First-principles data

compound	space group	case	theory	result	expt.
tetragonal ZnBa₃N₂O	P4/mmm	-	DFT-HSE06	lattice constant a 4.097 Å; unit cell dimension c 9.191 Å; density ρ 5.611 g cm⁻³; mean nearest-neighbour (NN) spacing 2.282 Å	-
tetragonal Au₃CuAg₄Sb₄	I-42m	-	DFT-PBEsol	lattice constant a 6.091 Å; unit cell dimension c 12.98 Å; density ρ 10.85 g cm⁻³; mean nearest-neighbour (NN) spacing 2.791 Å	-
monoclinic ZrHfS₃Se	Pm	-	HSE06+D3	lattice constant a 6.115 Å; b-axis length 3.669 Å; unit cell dimension c 6.348 Å; density ρ 5.187 g cm⁻³; mean nearest-neighbour (NN) spacing 2.556 Å; average distance between Hf and its 6 nearest neighbours 2.574 Å	-
In3AlP2Sb2	Pm	-	DFT-r2SCAN	lattice constant a 6.074 Å; b-axis length 4.305 Å; unit cell dimension c 8.710 Å; density ρ 4.935 g cm⁻³; mean nearest-neighbour (NN) spacing 2.552 Å; conventional unit-cell parameter β 90.27 degrees	-
tetragonal WZn₂MgAs₄	I-42m	-	DFT-r2SCAN	lattice constant a 5.830 Å; unit cell dimension c 11.19 Å; density ρ 5.574 g cm⁻³; mean nearest-neighbour (NN) spacing 2.439 Å	-
monoclinic ZnAg₂SiSSe₃	Cm	-	DFT-HSE06	lattice constant a 7.744 Å; b-axis length 7.860 Å; unit cell dimension c 7.282 Å; density ρ 5.099 g cm⁻³; mean nearest-neighbour (NN) spacing 2.332 Å; conventional unit-cell parameter β 121.8 degrees	-
trigonal elemental selenium	-	uniaxial [0001] strain of +3%	r²SCAN+D3(BJ)	lattice constant a 4.236 Å; unit cell dimension c 5.171 Å; density ρ 4.896 g cm⁻³; mean nearest-neighbour (NN) spacing 2.398 Å; smallest first-neighbour distance of selenium 2.398 Å; distance from Se to its farthest first-shell neighbor 2.398 Å	unstrained Se (hexagonal A8, P3121): a = 4.366, c = 4.954 Å; unstrained Se (γ, hexagonal, P3121): density 4808 kg/m³
Ba2Bi2O2S3	C2/m	-1.5% biaxial strain in the (100) plane	DFT-r2SCAN	lattice constant a 13.76 Å; b-axis length 4.019 Å; unit cell dimension c 9.691 Å; density ρ 6.180 g cm⁻³; mean nearest-neighbour (NN) spacing 2.435 Å; smallest first-neighbour distance of oxygen 2.064 Å	-
orthorhombic Al₃BP₃As	Pmm2	-	DFT-r2SCAN	lattice constant a 3.710 Å; b-axis length 7.521 Å; unit cell dimension c 5.342 Å; density ρ 2.892 g cm⁻³; mean nearest-neighbour (NN) spacing 2.211 Å; smallest first-neighbour distance of arsenic 2.395 Å	-
orthorhombic CaZrO₃ (calcium zirconium oxide)	Cmcm	-	DFT-HSE06	lattice constant a 3.170 Å; b-axis length 10.41 Å; unit cell dimension c 7.646 Å; density ρ 4.721 g cm⁻³; mean nearest-neighbour (NN) spacing 2.138 Å; average distance between Zr and its 6 nearest neighbours 2.104 Å	CaZrO3 (perovskite type, Pnma): density 4.621 g/cm³ (X-ray cell volume)
monoclinic Pt₃Ru₆NbTa₂	C2/m	at 2 GPa	DFT-r2SCAN	lattice constant a 9.451 Å; b-axis length 5.530 Å; unit cell dimension c 6.731 Å; density ρ 15.55 g cm⁻³; mean nearest-neighbour (NN) spacing 2.736 Å; smallest first-neighbour distance of niobium 2.738 Å	-
cubic ZrSr₆O₈	Fm-3m	at 4 GPa	DFT-r2SCAN	lattice constant a 10.03 Å; density ρ 4.903 g cm⁻³; mean nearest-neighbour (NN) spacing 2.332 Å; smallest first-neighbour distance of oxygen 2.131 Å; distance from O to its farthest first-shell neighbor 2.508 Å; dilatation ΔV/V -3.860 %	-
Mg3Y	I4/mmm	-	DFT-r2SCAN	lattice constant a 5.066 Å; unit cell dimension c 15.52 Å; density ρ 2.698 g cm⁻³; mean nearest-neighbour (NN) spacing 3.164 Å	-
tetragonal GaCo₂Sc₃	P4/mmm	uniaxial [001] strain of -2.4%	DFT-r2SCAN	lattice constant a 3.221 Å; unit cell dimension c 9.593 Å; density ρ 5.381 g cm⁻³; mean nearest-neighbour (NN) spacing 2.736 Å; smallest first-neighbour distance of gallium 2.879 Å; distance from Ga to its farthest first-shell neighbor 3.221 Å	-
GaSbO3	R3m	at 1.5 GPa	DFT-r2SCAN	lattice constant a 5.546 Å; unit cell dimension c 7.009 Å; density ρ 6.390 g cm⁻³; mean nearest-neighbour (NN) spacing 1.919 Å; average Ga-site bond length (6 nearest neighbors) 2.014 Å	-
orthorhombic LiO₂Cl	Cmcm	at 1 GPa	HSE06+D3	lattice constant a 5.131 Å; b-axis length 6.910 Å; unit cell dimension c 5.985 Å; density ρ 2.328 g cm⁻³; mean nearest-neighbour (NN) spacing 1.653 Å; smallest first-neighbour distance of oxygen 1.542 Å	-